First-principles data

formula  case  theory  remark  binding energy to the surface (negative if bound) [eV]  change in adsorption energy relative to the clean surface (positive = weaker binding) [eV]
Ru(acac)2(CO)2 adsorbed on Ru(0001) precovered with 5.7 CO per nm²  1.59 nm² cell, acac: acetylacetonate  r2SCAN+rVV10//rev-vdW-DF2  the same calculation in rev-vdW-DF2 missed its lab check on clean surfaces  -3.55  0.15